First-principles data

crystal  space group  case  method  result
LaLuNi2O6  Imm2  no spin  DFT (PBEsol)  density of states within about 0.2 eV of the Fermi level 0.391 states/eV per atom; energy relative to the ferromagnetic start 1.16 meV per Ni atom
Ti$_{4}$In$_{2}$CN  No. 164  ε_[11-20] = -3%, uniaxial  DFT-LDA  density of states within about 0.2 eV of the Fermi level 0.417 states/eV per atom